formula  symmetry  case  theory  remark  theoretical Eg [eV]  measured
Ga2ZnPt2  -  slab model of the (100) surface, about 14 Å thick (on the ordered crystal's own axes)  HISS  -  0.00  -
BaCuSeF  P4/nmm  (100) surface, 8.3 Å film  HISS+SOC  -  2.90  BaCuSeF (P4/nmm): band gap 3.0 eV (298 K, bulk sample, undoped)
CuLi5O4  C2/m  -  PBEsol+DMFT  -  1.89  -
OsRu3Te4Se4  C2/m  -  B3PW91  doubtful  0.93  -